Calculated properties

ScNiSi3 (scandium nickel silicide) (space group No. 65) was studied in DFT-r2SCAN, where its cell volume per atom equals 15.1 Å³/atom.

Within DFT-HSE06, a neutral Nb-on-Zr antisite (Nb_{Zr}) in a sheet of HfZrNbS6 (hafnium zirconium niobium sulfide) (36-site supercell) is found to have an E_vac − E_F of 5.59 eV.

Within DFT-HSE06, the Sr-Cu-In compound SrCu2In5 (space group No. 12) is found to have a computed band gap of 0.00 eV.

Within DFT-r2SCAN, the Pd-Au-Sn compound Pd4Au3Sn2 (space group No. 12) is found to have an a of 8.661 Å, a cell length b of 4.170 Å, a c lattice constant of 8.666 Å, a density ρ of 13.64 g/cm³, a mean NN distance of 2.772 Å and a β angle of the conventional unit cell of 102.8 °.

Sb substituting for Si in ZnSiO3 (space group Ibam) (1 in 12) was studied in MACE-MPA-0 (machine-learned potential), where its substitution energy equals 5.12 eV.

Within HISS, the (100) surface plane of Co-Pt-Ni compound Co3Pt4Ni (space group No. 139) (7.5-Å-thick slab) is found to have a computed band gap of 0.00 eV.

Within HISS, the (0001) surface of Fe6Ga (space group R-3m) (11.4 Å film) (remark: doubtful: the cells may be in different spin or electronic states, so their differences needn't come from the stated change) is found to have an E_vac − E_F of 3.60 eV.

Within DFT-PBEsol, a neutral missing Sn atom (V_{Sn}) (next to 5 Se and 1 Te) in Ge3Se5Sn3Te (space group No. 1) (36-site supercell, all Δμ = 0 relative to the elemental phases) is found to have an energy of formation of 0.98 eV.

Within r2SCAN+rVV10, the (100) surface plane of CaZn2AlSi (calcium zinc aluminum silicide) (space group No. 119) (8.0-Å-thick slab) (remark: doubtful) is found to have an electronic density of states near the Fermi level (within about 0.2 eV) of 0.353 states/eV per atom.

Sc7Rh2Se2 (scandium rhodium selenide) (space group No. 44) was studied in r2SCAN+SOC, where its electronic density of states near the Fermi level (within about 0.4 eV) equals 0.729 states/eV per atom.

Within r2SCAN+D3(BJ), a neutral missing Se atom (V_{Se}) (site 5 of 6) in Hf4SSe6Te (space group No. 156) (36-site supercell) is found to have a mean outward NN displacement Δr around the defect of 0.333 Å and a greatest distance moved by any host atom of 0.356 Å.

A Li-on-vanadium substitution (Li_{V}) in zircon-type bismuth vanadate (doped with 25% lithium) was studied in DFT-HSE06, where its computed maximum bandgap in the neighbourhood of the Fermi energy equals 1.905 eV and its computed HOMO-LUMO energy gap ΔE_HL equals 1.905 eV.

the Mg-Lu-Ni compound MgLu2Ni9 (space group No. 160) was studied in DFT-PBEsol, where its formation energy equals -0.37 eV per atom.

Within AM05, the (001) surface plane of VNbO4 (vanadium niobium oxide) (space group No. 12) (18.7-Å-thick slab) is found to have a net magnetization of 0.33 Bohr magnetons per atom.

NbMo3 (space group Immm) was studied in DFT-r2SCAN, where its a equals 4.497 Å, its cell length b equals 4.502 Å, its c lattice constant equals 6.371 Å, its density ρ equals 9.805 g/cm³, its mean NN distance equals 2.755 Å and its average distance from Nb to its 8 nearest neighbors equals 2.756 Å.

Within r2SCAN+D3(BJ), a Ti-on-Sc substitution (Ti_{Sc}) in scandium oxyfluoride (space group No. 70) (sublattice concentration 1/8) is found to have a substitution energy of 2.25 eV.

Within BLYP, Al substituting for Si (6-fold site) in SrAu3Si2 (space group P-1) (1 in 8) is found to have an electronic density of states near the Fermi level (within about 0.4 eV) of 0.362 states/eV per atom.

Within HSEsol, a thin (11-20)-oriented layer of La-Pt-Pd compound La2PtPd (≈8-Å-thick layer, film plane {110} in the underlying cubic frame, outermost La exchanged for Gd) is found to have a maximum local spin moment of 6.982 Bohr magnetons.

Within GAM, L12 FePt3 is found to have an electronic density of states near the Fermi level (within about 0.4 eV) of 1.007 states/eV per atom, a spin polarisation near the Fermi level of -48.31 %, a maximum local spin moment of 3.431 Bohr magnetons, a spin-orbit-induced magnetic anisotropy energy (positive for an easy axis) of 0.000 meV atom⁻¹, a MAE density (easy axis if positive) of 0.000 MJ/m³ and an element-resolved orbital moment for the most magnetic element of 0.088 Bohr magnetons. When it is measured, the ordered moment is 3.3 μB (for Fe). When FePt3 (chemically disordered, Fm-3m) is measured, the magnetic anisotropy constant is 0.006 MJ/m³ (film, uniaxial Ku, disordered by ion irradiation).

Within DFT-PBEsol, Cu2SSe2Si(100) (space group No. 36) (5.7-Å-thick slab) is found to have an electron affinity χ of 3.90 eV.

the V-Mo-Pd compound VMoPd (space group No. 129) was studied in vdW-DF2, where its electronic density of states near the Fermi level (within about 0.4 eV) equals 1.036 states/eV per atom.

the La-Ir-Co-Al compound LaIr2CoAl4 (space group No. 166) was studied in vdW-DF, where its electronic density of states near the Fermi level (within about 0.4 eV) equals 0.437 states/eV per atom.

Within DFT-PBEsol, Cr substituting for Ti in HfZr2TiN4 (space group P-6m2) (1 in 4) is found to have an electronic density of states near the Fermi level (within about 0.4 eV) of 0.335 states/eV per atom, a spin polarisation near the Fermi level of 9.17 %, a total magnetic moment per cell of 1.303 Bohr magnetons and a maximum local spin moment of 1.339 Bohr magnetons.

Within DFT-HSE06, the (100) surface plane of Co-Pt compound CoPt8 (space group No. 139) (12.4-Å-thick slab) is found to have an electronic density of states near the Fermi level (within about 0.2 eV) of 0.574 states/eV per atom, a spin polarisation near the Fermi level of -14.97 % and a maximum local spin moment of 2.527 Bohr magnetons.

A neutral C interstitial in Y2Co3Ge (space group R-3m) (24-atom cell) was studied in TM (remark: doubtful: the cells may be in different spin or electronic states, so their differences needn't come from the stated change), where its electronic density of states near the Fermi level (within about 0.4 eV) equals 0.880 states/eV per atom.

Within DFT-r2SCAN, Cu substituting for Al (11-fold site) in delta-Pd2Al3 (space group P-3m1) (11.1% Cu) is found to have an a of 4.191 Å, a c lattice constant of 5.186 Å, an average distance from the dopant site to its 11 nearest neighbors of 2.766 Å and a volumetric strain based on volume per atom of -0.766 %.

HfZn3Ga3 (space group R-3m) was studied in DFT-HSE06, where its electronic density of states near the Fermi level (within about 0.4 eV) equals 0.234 states/eV per atom, its arithmetic mean of the Voigt and Reuss shear moduli equals 49.72 GPa, its Hill Young's modulus E_H equals 123.9 GPa, its elastic stiffness coefficient c11 equals 177.1 GPa, its elastic stiffness coefficient c12 equals 53.65 GPa and its elastic stiffness coefficient c13 equals 31.45 GPa.

Within MACE-MPA-0 (machine-learned potential), a W-on-Sc substitution (W_{Sc}) in scandium monosulfide (space group No. 194) (sublattice concentration 1/16) is found to have a substitution energy of 4.30 eV.

Within DFT-HSE06, a two-dimensional crystal of Pt3S2Se6V is found to have a VBM depth below vacuum of 5.93 eV.

The (11-20) surface plane of Ru-Co compound RuCo3 (space group No. 187) (7.7-Å-thick slab) was studied in DFT-PBEsol, where its surface energy equals 3.01 J m-2.

La2FeCoO6 (space group R-3) was studied in r2SCAN+rVV10 (remark: doubtful: it includes the strain energy of another functional's geometry), where its formation energy equals -2.77 eV per atom.

Within DFT-r2SCAN, NiAuSn8Sb10 (nickel gold tin antimonide) (space group No. 65) is found to have a formation energy of 0.09 eV per atom.